DFT results

HSE06, corrected for spin-orbit coupling run on Se4Sn2Sr in Fdd2, No. 43 (remark: it relaxed far from the starting structure) finished: E_f = -0.91 eV/atom